First-principles data

ReZn (R-3m) was studied in r²SCAN, where its D_calc equals 14.49 g/cm^3, its atomisation energy per atom equals 4.50 eV/atom and its DOS at the Fermi level equals 0.38 per eV per atom.

Within r²SCAN, ZnSiO3 (Cc) (no spin) is found to have a D_calc of 3.53 g/cm^3 and an atomisation energy per atom of 5.32 eV/atom. Experiment gives ZnSiO3 (ilmenite, R-3) a density of 5.253 g/cm³ (X-ray density, powder X-ray diffraction).

Rb3Li2Mn3O8 (C2/m) was studied in r²SCAN+U, where its atomic volume equals 16.9 A^3/atom.

Within PBE, CaPtB (P2_13) is found to have a magnetic moment of 0.00 μ_B/atom.